Computed values

formula & symmetry & system & functional & work function [eV] \\
\hline
YZnSn2 & #129 & (100) surface, 8.6 Å film & optB88-vdW & 3.78 \\
Hf2TaNi & #123 & (110) surface, 6.6 Å film & LDA & 3.66 \\